Computed values

* triclinic barium divanadate (space group P-1, #2): HSE06 hybrid DFT ΔEf -2.91 eV atom⁻¹
* cubic Al7 Dy6 Ni16 (space group Fm-3m, #225): r2SCAN meta-GGA ΔEf -0.57 eV atom⁻¹